formula  space group  case  theory  remark  zirconium-91 principal hyperfine coupling (smallest in magnitude) [MHz]  ⁹¹Zr hyperfine interaction tensor eigenvalue of second-largest magnitude [MHz]  ⁹¹Zr hyperfine interaction tensor eigenvalue of greatest magnitude [MHz]
baddeleyite (ZrO₂)  -  pair made of the H interstitial and Zr-site La, charge +1, spin 1/2, about C1 symmetry, nucleus: Zr with 7 O at 2.03 to 2.32 Å, 3.95 Å from the atom with the most spin  HSE  a lower, rearranged state exists; the isotropic part is numerically unsure by about 3 MHz; the isotropic part lacks core polarization  -3.47  -3.56  -15.5
HfZrO4  Pc  F on O's site next to N on O's site, polar orthorhombic phase, Hf and Zr in alternate (001) planes, charge -1, spin 1/2, on the O site with 1 Hf and 2 Zr at a mean 2.11 Å and the O site with 2 Hf and 2 Zr at a mean 2.19 Å, about C1 symmetry, nucleus: Zr with 6 O at 2.11 to 2.41 Å and 1 F at 2.17 Å, with the most spin  HSE  hardly checked against measurements for such a metal; much of the isotropic part may be the PAW potential's error; the isotropic part is numerically unsure by about 3 MHz; the orbital term is left out, and may be large; the isotropic part lacks core polarization  55.3  83.3  105